Calculated properties

## free-standing brookite TiO2(001) slab with 4 cation layers, indexed on a 9.2 × 5.4 × 5.1 Å cell, bare
HSE06 on r2SCAN+rVV10 geometries results
remark: not checked against measurements; these methods wrongly put other TiO2 phases below rutile
energy relative to the bulk rutile (P42/mnm) phase: 371.3 meV per cation
energy of the crystal that it was cut from relative to the bulk rutile (P42/mnm) phase: -41.7 meV per cation